According to r2SCAN+rVV10, Hf₅Si₃(101̄0)/LaMg(110) has a work of separation of 2.57 J/m², a minimum interfacial distance of 2.74 Å and a ΔΦ (Hf₅Si₃ relative to LaMg) of 0.28 eV.